First-principles data

Task: estimate the HSE06 result for WMoGe₂Si₂ [Amm2].
Answer: density of states within about 0.4 eV of the Fermi level 0.083 states/eV per atom

Q: What does r2SCAN+D4 give for a neutral vacancy on the indium sublattice (5-fold site) in BaAuIn₃ [I4mm] (periodic cell with 25 atoms)?
A: The density of states within about 0.4 eV of the Fermi level is 0.451 states/eV per atom.

Q: What does LDA give for NbC [P6̄m2]?
A: The density of states within about 0.4 eV of the Fermi level is 0.763 states/eV per atom.

Task: estimate the r2SCAN+SOC result for Y₂Ru₃RhSi₄ [P4̄m2].
Answer: density of states within about 0.4 eV of the Fermi level 0.410 states/eV per atom